triclinic LaMn3AlN4 [P-1] by r2SCAN → maximum atomic magnetic moment μ_max 3.51 Bohr magnetons, Js 0.00 T, ferromagnetic stabilization energy relative to the lowest competing magnetic order -373 meV per magnetic atom
PtAlCrSe4 [P-3m1] by r²SCAN+rVV10 (remark: the magnetic order is undecided) → maximum atomic magnetic moment μ_max 2.99 Bohr magnetons, Js 0.24 T, absolute value of the spin polarization at EF 15 %, ferromagnetic stabilization energy relative to the lowest competing magnetic order 0.0 meV per magnetic atom
monoclinic RuSF2 [P21/c] by r²SCAN+rVV10 (remark: the magnetic order is undecided) → maximum atomic magnetic moment μ_max 1.10 Bohr magnetons, Js 0.00 T, absolute value of the spin polarization at EF 0.00 %, ferromagnetic stabilization energy relative to the lowest competing magnetic order -4.7 meV per magnetic atom
monoclinic Li3MgNi3OsO8 [P2] by r²SCAN+U → maximum atomic magnetic moment μ_max 1.67 Bohr magnetons, Js 0.00 T, ferromagnetic stabilization energy relative to the lowest competing magnetic order -33.7 meV per magnetic atom
monoclinic BaMnCrO6 [P21/m] by r²SCAN+U → maximum atomic magnetic moment μ_max 2.51 Bohr magnetons, Js 0.00 T, ferromagnetic stabilization energy relative to the lowest competing magnetic order -7 meV per magnetic atom
trigonal Al2RuO6 [P321] by r2SCAN → maximum atomic magnetic moment μ_max 0.77 Bohr magnetons, Js 0.00 T, absolute value of the spin polarization at EF 0.00 %, ferromagnetic stabilization energy relative to the lowest competing magnetic order -20 meV per magnetic atom
orthorhombic CoNi5Al2 [Amm2] by r2SCAN (remark: the magnetic order is undecided) → maximum atomic magnetic moment μ_max 1.58 Bohr magnetons, Js 0.00 T, absolute value of the spin polarization at EF 0.00 %, ferromagnetic stabilization energy relative to the lowest competing magnetic order -4 meV per magnetic atom
alpha-Fe2O3 [R-3c] by r²SCAN+U+rVV10 → maximum atomic magnetic moment μ_max 3.88 Bohr magnetons, Js 0.00 T, ferromagnetic stabilization energy relative to the lowest competing magnetic order -260 meV per magnetic atom [experiment: ordered moment = 5 μB (α, corundum, for Fe), saturation magnetisation = 0.00314 T (α (hematite, corundum type), weak moment of canted antiferromagnet)]
orthorhombic Bi2FeO5 [Pnnm] by r²SCAN+U+rVV10 → maximum atomic magnetic moment μ_max 4.00 Bohr magnetons, Js 0.00 T, ferromagnetic stabilization energy relative to the lowest competing magnetic order -18 meV per magnetic atom
orthorhombic MnGaB [Pmmn] by r2SCAN (remark: the magnetic order is undecided) → maximum atomic magnetic moment μ_max 2.42 Bohr magnetons, Js 0.72 T, absolute value of the spin polarization at EF 1 %, ferromagnetic stabilization energy relative to the lowest competing magnetic order 0.0 meV per magnetic atom
YFeScCrN4 [C2/m] by r2SCAN → maximum atomic magnetic moment μ_max 3.06 Bohr magnetons, Js 0.00 T, absolute value of the spin polarization at EF 0.00 %, ferromagnetic stabilization energy relative to the lowest competing magnetic order -134.9 meV per magnetic atom
VZnC [C2/m] by r2SCAN (remark: the magnetic order is undecided) → maximum atomic magnetic moment μ_max 0.14 Bohr magnetons, Js 0.00 T, absolute value of the spin polarization at EF 1 %, ferromagnetic stabilization energy relative to the lowest competing magnetic order 0.0 meV per magnetic atom